First-principles data

compound; symmetry; system; functional; remark; ΔE_sub [eV]
rutile GeO2; P42/mnm; Al substituting for Ge, 1 in 8; DFT (LDA); -; -1.9
MgZnGe2O6; #146; lithium at the magnesium position (Li_{Mg}), 1/4 substitution; DFT-PBE; -; 3.4
GaP; P3m1; Sn substituting for Ga, under +0.75% of biaxial strain in the (0001) plane, 1 in 18; DFT-PBE; doubtful; 1.6
Ta2SSe3; #156; bromine at the selenium position (Br_{Se}) (site 3 of 3), 1/12 substitution; DFT (LDA); doubtful: it includes the strain energy of another functional's geometry; -0.8
Hg2SSe; #156; bromine at the sulfur position (Br_{S}) (site 1 of 2), 1/8 substitution; r2SCAN+rVV10; doubtful: it includes the strain energy of another functional's geometry; -0.2
cubic BaSnO3; -; niobium at the tin position (Nb_{Sn}), 1/8 substitution; PET-OMat-S (machine-learned potential); -; -3.9
ScAgGe; #157; aluminum at the germanium position (Al_{Ge}) (next to 6 Ag and 3 Sc), 1/18 substitution; DFT-r2SCAN; -; 0.3
cubic Laves phase CaIr2; -; platinum at the iridium position (Pt_{Ir}), 1/16 substitution; revTPSS; doubtful: it includes the strain energy of another functional's geometry; -0.8
Sr3LaSi8; #155; gallium at the silicon position (Ga_{Si}) (site 1 of 2), 1/16 substitution; DFT-r2SCAN; -; -0.4
Mg2Ag; #139; tin at the magnesium position (Sn_{Mg}), 1/18 substitution; DFT-PBEsol; doubtful; 0.2
alpha-Si3N4; P31c; C substituting for N (site 2 of 4), 1 in 16; PBE+D3; doubtful: it includes the strain energy of another functional's geometry; 3.3
InGa3N4; #156; lead at the gallium position (Pb_{Ga}) (site 1 of 3), 1/12 substitution; PET-OMat-S (machine-learned potential); -; 3.2